First-principles data

r2SCAN+rVV10 run on free-standing (100) slab of antipolar orthorhombic (Pbca) HfO2 with 6 cation layers, indexed with a = 10.0 Å, b = 5.2 Å, c = 5.0 Å, (1×2) surface cell, unpassivated (remark: not checked against measurements) finished: mean interplanar spacing of cation planes 1 and 2 over both film surfaces, indexed from each surface inwards = 2.325 Å, mean interplanar spacing of cation planes 2 and 3 over both film surfaces, indexed from each surface inwards = 2.707 Å, mean interplanar spacing of cation planes 3 and 4 over both film surfaces, indexed from each surface inwards = 2.297 Å
r2SCAN+rVV10 run on isolated slab with 6 metal-atom layers built from bulk ferroelectric Pca21 Hf0.5Zr0.5O2 in the (001) orientation, polar axis: c, cation order: alternating Hf/Zr planes, cell: 1×2 (53 Å²), adsorbates per cell: 1 OH⁻ (positive face) and 1 H⁺ (negative face) (remark: not checked against measurements) finished: out-of-plane distance between metal-ion layers 1 and 2, numbered from the positively poled face = 2.481 Å, out-of-plane distance between metal-ion layers 2 and 3, numbered from the positively poled face = 2.566 Å, out-of-plane distance between metal-ion layers 3 and 4, numbered from the positively poled face = 2.543 Å, out-of-plane distance between metal-ion layers 4 and 5, numbered from the positively poled face = 2.581 Å, out-of-plane distance between metal-ion layers 5 and 6, numbered from the positively poled face = 2.533 Å
r2SCAN+rVV10 run on unsupported 4-cation-layer ZrO2 (112) slab cleaved from the tetragonal P42/nmc phase, orientation given in the axes of a 3.6 × 3.6 × 5.2 Å cell, both faces clean (remark: not checked against measurements; the film left that phase as it relaxed, and what it became depends on the search) finished: mean interplanar spacing of cation planes 1 and 2 over both film surfaces, indexed from each surface inwards = 1.163 Å, mean interplanar spacing of cation planes 2 and 3 over both film surfaces, indexed from each surface inwards = 2.582 Å
r2SCAN+rVV10 run on freestanding (10-10)-oriented α-Al2O3 (corundum structure, R-3c) film 12 cation layers thick, 9 adsorbed H2O per face per 62 Å² surface unit cell, indices based on a 4.8 × 4.8 × 13.0 Å unit cell (remark: not checked against measurements) finished: mean interplanar spacing of cation planes 1 and 2 over both film surfaces, indexed from each surface inwards = 1.409 Å, mean interplanar spacing of cation planes 2 and 3 over both film surfaces, indexed from each surface inwards = 1.352 Å, mean interplanar spacing of cation planes 3 and 4 over both film surfaces, indexed from each surface inwards = 1.383 Å, mean interplanar spacing of cation planes 4 and 5 over both film surfaces, indexed from each surface inwards = 1.365 Å, mean interplanar spacing of cation planes 5 and 6 over both film surfaces, indexed from each surface inwards = 1.375 Å, mean interplanar spacing of cation planes 6 and 7 over both film surfaces, indexed from each surface inwards = 1.369 Å